1. C20F14N4 (P-1), at 3 GPa: HSE06+D3(BJ) (remark: doubtful) electron effective mass 3.03 m0
2. Mn2GeSe4 (I-42m): HSE06 electron effective mass 0.60 m0
3. Ga2ScBN4 (R3m): HSE06 electron effective mass 0.27 m0
4. ordered Sn0.125Ge0.125Si0.75 (I-4), (100) plane strained biaxially by -1.2%: TASK electron effective mass 0.27 m0
5. B2Al5P7 (R3m), at 4 GPa: r2SCAN electron effective mass 0.39 m0
6. ordered In0.4Ga0.6P0.8Sb0.2 (Cm), +2.4% strain along the [010] axis, no transverse cell relaxation: PBEsol electron effective mass 0.05 m0
7. C8H32B6CrO2 (P21/c), at 1.5 GPa: rVV10 (remark: not the ground state; doubtful: the cells may be in different spin or electronic states, so their differences needn't come from the stated change) electron effective mass 8.10 m0
8. Ag3Rb2CsAs2 (R-3m): LAK electron effective mass 0.36 m0